DFT results

Q: What does r2SCAN meta-GGA give for an O atom (bonded to 2 In and 2 Zn; 3.42 Å from the defect) at an O vacancy holding one H (charge +1; as H on metal; the missing O was bonded to 3 In and 1 Ga; nearest metals In at 1.9 Å, In at 2.5 Å, In at 2.6 Å, Ga at 2.7 Å and Zn at 3.0 Å) in amorphous oxide with a metal composition of In:Ga:Zn = 1:2:1 (remark: not checked against measurements; a learned potential made the glass; includes a lasting rearrangement of the glass; without the cell's charged background, about 0.2 eV higher per unit of positive charge; with the core hole its sign may differ)?
A: The initial-state O 1s core-level binding energy shift relative to the O average in the defect-free film is -0.03 eV and the initial-state O 1s core-level shift (CLS) from the same atom's binding energy in the pristine structure is -0.35 eV.